Relaxed structures from a DFT study of these cases:
- tetrakis(dimethylamido)hafnium adsorbed on a full inhibitor layer of phenylphosphonic acid (bound by PhPO3H2 + OH* → PC6H5O3* + H* + H2O; 3.3 per nm²) on amorphous HfO2 with 6.7 OH per nm²
- the reaction [C6H5O3P]H* + Hf(NMe2)4 → [C6H5O3P]Hf(NMe2)3* + HNMe2 (Hf(NMe2)4 = tetrakis(dimethylamido)hafnium) at a full inhibitor layer of phenylphosphonic acid (bound by PhPO3H2 + OH* → PC6H5O3* + H* + H2O; 3.3 per nm²) on amorphous HfO2 with 6.7 OH per nm²
- the reaction Hf(NMe2)4 → HfC8H24N4(H)* (in which the surface's O-H bond parts, with what it took from the surface in brackets; Hf(NMe2)4 = tetrakis(dimethylamido)hafnium) at a full inhibitor layer of phenylphosphonic acid (bound by PhPO3H2 + OH* → PC6H5O3* + H* + H2O; 3.3 per nm²) on amorphous HfO2 with 6.7 OH per nm²
- the reaction O-H* + Hf(NMe2)4 → O-Hf(NMe2)3* + HNMe2 (Hf(NMe2)4 = tetrakis(dimethylamido)hafnium) at a full inhibitor layer of phenylphosphonic acid (bound by PhPO3H2 + OH* → PC6H5O3* + H* + H2O; 3.3 per nm²) on amorphous HfO2 with 6.7 OH per nm²
- tetrakis(dimethylamido)hafnium adsorbed on a full inhibitor layer of phenylphosphonic acid (bound by PhPO3H2 + OH* → PC6H5O3* + H* + H2O; 3.3 per nm²), less one molecule per cell, on amorphous HfO2 with 6.7 OH per nm²
- the reaction Hf(NMe2)4 → HfC8H24N4(H)* (in which the surface's O-H bond parts, with what it took from the surface in brackets; Hf(NMe2)4 = tetrakis(dimethylamido)hafnium) at a full inhibitor layer of phenylphosphonic acid (bound by PhPO3H2 + OH* → PC6H5O3* + H* + H2O; 3.3 per nm²), less one molecule per cell, on amorphous HfO2 with 6.7 OH per nm²
- the reaction O-H* + Hf(NMe2)4 → O-Hf(NMe2)3* + HNMe2 (Hf(NMe2)4 = tetrakis(dimethylamido)hafnium) at a full inhibitor layer of phenylphosphonic acid (bound by PhPO3H2 + OH* → PC6H5O3* + H* + H2O; 3.3 per nm²), less one molecule per cell, on amorphous HfO2 with 6.7 OH per nm²
- the reaction [C6H5O3P]H* + Hf(NMe2)4 → [C6H5O3P]Hf(NMe2)3* + HNMe2 (Hf(NMe2)4 = tetrakis(dimethylamido)hafnium) at a full inhibitor layer of phenylphosphonic acid (bound by PhPO3H2 + OH* → PC6H5O3* + H* + H2O; 3.3 per nm²), less one molecule per cell, on amorphous HfO2 with 6.7 OH per nm²

They can include metastable forms and reference structures, such as a clean host or a free molecule. Learned potentials proposed many of the starting structures, and made any amorphous part.

A slab (C18H29Hf28O69P3), relaxed in r2SCAN+rVV10 with the first 49 atoms held:
147
Lattice="11.0452 0 0 -0.3012 10.8186 0 0 0 30" pbc="T T F"
H 3.936 6.808 6
O 4.147 7.473 6.655
H 0.503 1.544 7.021
H 2.618 3.776 7.005
O 1.034 0.885 7.479
O 1.971 3.436 7.627
H 6.892 8.544 7.691
O 1.544 9.102 7.87
O 9.528 8.735 8.066
Hf 3.057 7.979 8.209
H 4.377 10.627 8.22
O 2.018 6.307 8.3
O 4.565 9.685 8.312
O 6.901 8.257 8.61
Hf -0.088 9.996 8.559
O 10.165 4.413 8.75
Hf 2.333 1.742 8.914
O 4.261 1.958 8.916
Hf 1.026 4.792 8.981
H 6.879 6.044 8.958
O 9.872 0.572 9.287
O 6.962 5.309 9.578
O 7.571 2.533 9.751
Hf 8.725 8.243 9.782
O 1.72 0.124 9.932
Hf 5.617 9.168 10.042
O 1.548 3.061 10.13
Hf 8.717 4.309 10.109
O 3.958 7.954 10.117
Hf 5.618 2.347 10.356
O 9.403 6.454 10.389
O 10.53 9.066 10.431
O 5.564 0.263 10.567
Hf 8.797 1.012 10.78
O 7.66 9.826 10.836
O 0.983 5.385 10.872
O 5.046 4.194 10.951
O 6.887 7.56 10.973
O 9.74 2.813 11.216
Hf 6.206 5.764 11.69
O 1.466 8.172 11.661
Hf 0.733 10.249 11.7
Hf -0.152 6.857 11.828
Hf 0.517 3.438 11.92
O 7.726 4.499 11.956
O 4.279 2.079 12.061
O 6.846 1.814 12.203
Hf 3.387 7.977 12.179
O 5.192 9.052 12.168
O 10.049 0.148 12.222
O 1.038 1.477 12.333
O 4.15 6.124 12.364
O 2.879 10.216 12.48
Hf 5.278 0.327 12.649
O 10.299 5.049 12.65
Hf 3.974 3.918 12.811
O 9.379 8.082 12.76
Hf 7.352 8.754 12.769
O 2.052 3.996 13.214
O 6.692 6.945 13.426
Hf 7.583 3.146 13.537
O 5.795 4.364 13.575
O 6.732 10.515 13.594
O 0.515 9.835 13.766
Hf 10.86 1.054 13.981
O 0.41 6.849 13.993
O 8.938 1.74 14.055
O 0.002 3.161 14.183
O 2.948 8.177 14.221
H 5.737 4.858 14.494
Hf 2.414 10.276 14.506
O 4.523 0.314 14.579
O 8.172 4.828 14.584
Hf 10.154 5.07 14.684
Hf 10.039 8.541 14.697
O 3.906 2.915 14.816
O 1.778 1.217 14.918
O 7.921 8.738 14.864
O 6.695 2.091 15.063
O 3.112 5.291 15.222
Hf 8.025 0.347 15.309
Hf 1.878 3.262 15.265
Hf 7.394 6.68 15.298
O 9.675 10.487 15.293
Hf 1.973 6.919 15.399
O 9.401 6.779 15.572
O 5.79 5.55 15.737
Hf 5.015 1.727 16.01
O 0.778 5.128 16.04
O 0.468 8.191 16.223
O 2.592 9.692 16.469
O 6.43 0.141 16.649
O 9.569 4.067 16.639
O 0.347 2.374 16.68
O 8.922 1.607 16.808
H 0.318 4.967 16.88
Hf 4.301 5.114 16.896
H 0.636 8.805 16.948
P 9.963 2.68 17.155
O 2.814 3.61 17.222
O 3.075 6.848 17.221
O 6.986 7.503 17.2
H 5.82 10.212 17.18
H 0.575 0.089 17.411
O 5.444 3.333 17.353
H 6.387 3.542 17.383
O 3.794 0.923 17.548
H 2.911 2.828 17.784
H 3.374 7.602 17.757
P 3.088 10.275 17.811
H 9.343 7.002 17.924
O 4.194 9.415 18.354
C 0.388 10.464 18.397
O 5.388 6.002 18.476
P 6.529 7.023 18.576
H 9.323 10.425 18.764
C 9.225 6.584 18.915
C 1.663 10.169 18.895
C 10.002 2.634 18.958
H 1.071 2.961 19.083
H 5.318 8.747 19.113
H 7.902 2.213 19.152
C 10.305 10.205 19.165
H 0.291 6.419 19.252
C 7.948 6.392 19.45
O 6.1 8.222 19.475
C 0.169 2.741 19.641
C 8.844 2.334 19.677
C 10.345 6.25 19.663
C 1.793 9.648 20.185
C 10.442 9.684 20.446
H 2.778 9.402 20.563
C 7.804 5.849 20.728
C 10.198 5.729 20.941
C 8.902 2.124 21.048
C 0.23 2.521 21.011
C 0.662 9.42 20.959
H 9.559 9.472 21.038
H 6.813 5.7 21.144
H 1.183 2.578 21.525
H 0.028 5.473 21.526
C 8.929 5.519 21.469
H 7.998 1.876 21.593
C 10.12 2.204 21.715
H 0.767 9.009 21.956
H 8.818 5.095 22.46
H 10.169 2.011 22.781

A slab (C26H53Hf29N4O69P3), relaxed in r2SCAN+rVV10 with the first 49 atoms held:
184
Lattice="11.0452 0 0 -0.3012 10.8186 0 0 0 32.5" pbc="T T F"
H 3.936 6.808 6
O 4.147 7.473 6.655
H 0.503 1.544 7.021
H 2.618 3.776 7.005
O 1.034 0.885 7.479
O 1.971 3.436 7.627
H 6.892 8.544 7.691
O 1.544 9.102 7.869
O 9.528 8.735 8.066
Hf 3.057 7.979 8.209
H 4.377 10.627 8.22
O 2.018 6.307 8.3
O 4.565 9.685 8.312
O 6.901 8.257 8.61
Hf -0.088 9.996 8.559
O 10.165 4.413 8.75
Hf 2.333 1.742 8.914
O 4.261 1.958 8.916
Hf 1.026 4.792 8.981
H 6.879 6.044 8.958
O 9.872 0.572 9.287
O 6.962 5.309 9.578
O 7.571 2.533 9.751
Hf 8.725 8.243 9.782
O 1.72 0.124 9.932
Hf 5.617 9.168 10.042
O 1.548 3.061 10.13
Hf 8.717 4.309 10.109
O 3.958 7.954 10.117
Hf 5.618 2.347 10.356
O 9.403 6.454 10.389
O 10.53 9.066 10.431
O 5.564 0.263 10.567
Hf 8.797 1.012 10.78
O 7.66 9.826 10.836
O 0.983 5.385 10.872
O 5.046 4.194 10.951
O 6.887 7.56 10.973
O 9.74 2.813 11.216
Hf 6.206 5.764 11.69
O 1.466 8.172 11.661
Hf 0.733 10.249 11.7
Hf -0.152 6.857 11.828
Hf 0.517 3.438 11.92
O 7.726 4.499 11.956
O 4.279 2.079 12.061
O 6.846 1.814 12.203
Hf 3.387 7.977 12.179
O 5.192 9.052 12.168
O 10.048 0.154 12.222
O 1.045 1.475 12.33
O 4.148 6.124 12.36
O 2.874 10.209 12.511
O 10.287 5.042 12.636
Hf 5.26 0.324 12.653
Hf 3.977 3.92 12.814
O 9.378 8.084 12.758
Hf 7.343 8.749 12.775
O 2.055 4.003 13.21
O 6.693 6.942 13.434
Hf 7.555 3.156 13.542
O 5.785 4.37 13.589
O 6.727 10.516 13.599
O 0.515 9.827 13.759
Hf 10.858 1.061 13.969
O 0.414 6.829 13.959
O 8.929 1.77 14.064
O 0.012 3.157 14.155
O 2.974 8.156 14.223
H 5.734 4.877 14.519
O 4.515 0.274 14.589
O 8.171 4.834 14.584
Hf 2.408 10.216 14.554
Hf 10.151 5.063 14.669
Hf 10.041 8.539 14.679
O 3.898 2.854 14.795
O 1.778 1.174 14.934
O 7.921 8.73 14.866
O 6.66 2.079 15.076
Hf 1.89 3.239 15.249
O 3.162 5.241 15.2
O 9.647 10.495 15.245
Hf 8.013 0.375 15.295
Hf 7.406 6.69 15.323
Hf 1.995 6.848 15.34
O 9.425 6.784 15.573
O 5.802 5.542 15.737
Hf 4.974 1.684 16.018
O 0.794 5.104 16.007
O 0.58 8.221 16.115
O 2.759 9.705 16.548
O 6.419 0.092 16.65
O 0.335 2.374 16.618
O 9.575 4.091 16.622
H 0.507 0.017 16.836
O 8.908 1.65 16.831
H 0.362 4.946 16.861
Hf 4.326 5.112 16.917
H 0.6 8.689 16.961
H 5.885 10.052 17.026
P 9.977 2.709 17.146
O 2.834 3.6 17.201
O 3.063 6.833 17.158
O 6.996 7.488 17.218
O 5.473 3.314 17.32
H 6.416 3.521 17.251
O 3.785 0.96 17.674
H 9.055 10.112 17.703
H 2.892 2.86 17.819
H 3.265 7.547 17.779
C 0.119 10.469 17.847
H 9.3 6.632 17.914
P 2.89 10.365 17.934
C 9.929 10.076 18.338
O 5.351 6.034 18.471
P 6.487 7.076 18.613
C 1.252 10.364 18.654
H 1.176 2.283 18.902
C 10.134 2.747 18.942
O 3.728 9.516 18.866
H 7.601 1.102 18.996
C 9.156 6.38 18.958
H 5.378 0.323 19.087
H 8.077 3.245 19.33
H 0.208 6.112 19.33
H 7.184 10.187 19.305
O 6.073 8.287 19.42
C 0.319 2.457 19.536
C 7.874 6.379 19.507
H 2.294 7.565 19.593
C 9.813 9.618 19.638
C 7.276 0.35 19.717
H 5.729 2.536 19.665
C 9.03 2.967 19.764
C 10.257 6.1 19.759
H 2.784 5.881 19.909
N 5.834 0.439 19.986
H 8.863 9.254 19.986
C 1.107 9.98 19.988
C 5.469 1.794 20.427
C 2.581 6.863 20.377
C -0.134 9.615 20.482
H 7.833 0.48 20.643
H 4.397 1.844 20.617
H 1.979 9.948 20.628
C 0.434 2.334 20.914
C 7.703 6.066 20.86
Hf 4.719 9.124 20.932
H 1.698 6.726 21.021
C 9.138 2.82 21.139
C 10.087 5.834 21.109
N 3.704 7.345 21.135
H 7.835 8.679 21.229
H 5.997 2.036 21.349
H 6.71 6.093 21.297
H 1.393 2.083 21.355
H -0.239 9.285 21.509
C 10.358 2.49 21.718
H -0.099 5.625 21.735
C 8.807 5.804 21.655
H 8.267 2.974 21.764
H 4.205 5.413 21.833
C 3.973 6.42 22.218
C 7.585 8.948 22.249
N 3.454 10.087 22.299
H 1.951 8.622 22.44
N 6.151 8.989 22.416
H 8.064 9.912 22.493
H 8.673 5.582 22.708
H 5.147 0.779 22.761
H 3.456 1.324 22.795
H 10.435 2.367 22.792
H 4.818 6.755 22.821
H 3.1 6.31 22.884
H 8.045 8.192 22.901
C 2.269 9.543 22.929
H 1.426 10.255 22.908
C 4.13 0.476 23.007
C 5.86 9.023 23.839
H 4.788 9.013 24.026
H 2.453 9.316 23.993
H 4.096 0.319 24.096
H 6.302 8.149 24.343
H 6.288 9.914 24.324

A slab (C24H46Hf29N3O69P3), relaxed in r2SCAN+rVV10 with the first 49 atoms held:
174
Lattice="11.0452 0 0 -0.3012 10.8186 0 0 0 32.5" pbc="T T F"
H 3.936 6.808 6
O 4.147 7.473 6.655
H 0.503 1.544 7.021
H 2.618 3.776 7.005
O 1.034 0.885 7.479
O 1.971 3.436 7.627
H 6.892 8.544 7.691
O 1.544 9.102 7.869
O 9.528 8.735 8.066
Hf 3.057 7.979 8.209
H 4.377 10.627 8.22
O 2.018 6.307 8.3
O 4.565 9.685 8.312
O 6.901 8.257 8.61
Hf -0.088 9.996 8.559
O 10.165 4.413 8.75
Hf 2.333 1.742 8.914
O 4.261 1.958 8.916
Hf 1.026 4.792 8.981
H 6.879 6.044 8.958
O 9.872 0.572 9.287
O 6.962 5.309 9.578
O 7.571 2.533 9.751
Hf 8.725 8.243 9.782
O 1.72 0.124 9.932
Hf 5.617 9.168 10.042
O 1.548 3.061 10.13
Hf 8.717 4.309 10.109
O 3.958 7.954 10.117
Hf 5.618 2.347 10.356
O 9.403 6.454 10.389
O 10.53 9.066 10.431
O 5.564 0.263 10.567
Hf 8.797 1.012 10.78
O 7.66 9.826 10.836
O 0.983 5.385 10.872
O 5.046 4.194 10.951
O 6.887 7.56 10.973
O 9.74 2.813 11.216
Hf 6.206 5.764 11.69
O 1.466 8.172 11.661
Hf 0.733 10.249 11.7
Hf -0.152 6.857 11.828
Hf 0.517 3.438 11.92
O 7.726 4.499 11.956
O 4.279 2.079 12.061
O 6.846 1.814 12.203
Hf 3.387 7.977 12.179
O 5.192 9.052 12.168
O 10.059 0.142 12.212
O 1.045 1.481 12.336
O 4.145 6.123 12.364
O 2.879 10.215 12.513
O 10.301 5.04 12.648
Hf 5.259 0.325 12.654
O 9.382 8.08 12.748
Hf 3.97 3.919 12.818
Hf 7.348 8.755 12.765
O 2.047 3.997 13.228
O 6.69 6.946 13.422
Hf 7.575 3.146 13.535
O 5.788 4.364 13.584
O 6.717 10.514 13.593
O 0.523 9.834 13.76
Hf 10.859 1.052 13.97
O 8.929 1.732 14.018
O 0.42 6.841 13.971
O 0.001 3.147 14.202
O 2.967 8.171 14.228
H 5.74 4.86 14.507
O 4.516 0.304 14.596
O 8.182 4.825 14.58
Hf 2.415 10.243 14.556
Hf 10.159 5.066 14.684
Hf 10.047 8.544 14.676
O 3.896 2.886 14.814
O 7.933 8.743 14.84
O 1.758 1.186 14.959
O 6.686 2.087 15.066
O 3.161 5.282 15.219
Hf 8.023 0.353 15.288
Hf 1.883 3.245 15.284
Hf 7.411 6.682 15.289
O 9.671 10.487 15.272
Hf 1.985 6.882 15.365
O 9.422 6.788 15.562
O 5.816 5.545 15.746
Hf 5.006 1.723 16.02
O 0.794 5.127 16.024
O 0.545 8.238 16.151
O 2.729 9.685 16.544
O 9.577 4.099 16.644
O 6.443 0.143 16.673
O 8.953 1.639 16.732
O 0.379 2.439 16.735
H 0.359 4.97 16.877
Hf 4.326 5.142 16.917
H 0.614 8.763 16.959
H 0.542 0.064 17.07
O 6.991 7.561 17.134
P 9.97 2.709 17.152
O 2.832 3.646 17.229
O 3.043 6.847 17.208
H 5.896 10.159 17.151
O 5.463 3.347 17.349
H 6.407 3.558 17.337
O 3.742 0.995 17.574
H 3.319 7.614 17.729
H 2.9 2.881 17.816
P 2.985 10.375 17.899
H 9.397 7.221 17.965
H 9.131 10.416 18.14
C 0.224 10.509 18.086
O 5.376 6.118 18.461
P 6.566 7.096 18.529
O 4.016 9.585 18.688
C 10.046 10.255 18.695
C 1.42 10.306 18.785
C 9.921 2.6 18.949
C 9.263 6.662 18.882
H 7.815 2.173 18.994
H 0.981 2.916 19.216
C 7.976 6.319 19.307
H 0.317 6.588 19.317
O 6.259 8.313 19.394
H 5.57 1.487 19.518
C 8.723 2.264 19.581
C 10.366 6.304 19.643
C 0.044 2.673 19.706
H 3.013 7.339 19.846
H 4.046 2.21 20.028
C 9.993 9.83 20.016
C 1.356 9.891 20.118
C 4.949 1.692 20.394
C 7.812 5.584 20.482
H 9.033 9.634 20.481
Hf 5.043 9.416 20.675
C 0.129 9.667 20.729
H 2.265 9.727 20.681
H 6.814 5.307 20.81
C 10.192 5.618 20.839
C 8.696 1.98 20.938
C 3.027 7.122 20.916
H 5.493 2.413 21.03
H 3.369 6.082 21.037
N 4.63 0.48 21.107
C 0.018 2.393 21.066
C 8.916 5.247 21.251
H 1.988 7.176 21.275
H 7.765 1.69 21.408
H 0.005 5.358 21.446
H 0.936 2.435 21.643
N 3.883 8.05 21.629
C 9.87 2.034 21.681
H 7.263 7.668 21.67
H 0.1 9.342 21.763
H 2.807 1.154 21.941
N 6.494 9.571 22.133
C 3.786 0.752 22.248
H 8.784 4.694 22.172
C 7.348 8.439 22.433
H 8.41 8.729 22.491
H 9.856 1.79 22.737
H 3.299 10.66 22.824
H 6.383 0.655 22.913
H 4.239 1.49 22.93
C 3.871 7.776 23.051
C 6.686 10.595 23.134
H 8.043 0.083 23.199
H 4.191 6.745 23.264
H 7.094 7.985 23.405
H 2.859 7.892 23.471
H 4.541 8.455 23.578
H 6.407 10.234 24.139
